Computed values

Q: What does r²SCAN+D3(BJ) give for a nanosheet of 1T-niobium ditelluride (4 monolayers)?
A: The cleavage energy is 0.47 J/m2.

Q: What does rev-vdW-DF2 give for a sheet of SrGe2I6 in C2/m (1 layer)?
A: The cleavage energy is 0.18 J/m2.